Task: estimate the DFT-PBE result for BaSrTiPbO6 (space group Pmm2).
Answer: calculated direct band gap 1.526 eV

Q: What does mBJ give for CuAgCl₂ (space group P4/mmm, tetragonal)?
A: The calculated electronic band gap is 1.2 eV.

Task: estimate the revPBE result for RbInZr₂O₆ (space group I4̄2m, tetragonal) (pressure: 4 GPa) (remark: without LO-TO splitting).
Answer: ω_max(Γ) 761 cm^-1

Task: estimate the MACE-MPA-0 (machine-learned potential) result for Nb₂W₃C₂N₃ (space group P6̄m2, hexagonal).
Answer: Voigt–Reuss–Hill shear modulus 113.0 GPa, Hill-averaged Young's modulus 303.8 GPa, elastic stiffness constant C11 506.4 GPa, elastic stiffness constant C12 254.8 GPa, elastic stiffness constant C13 198.4 GPa and elastic stiffness constant C33 606.4 GPa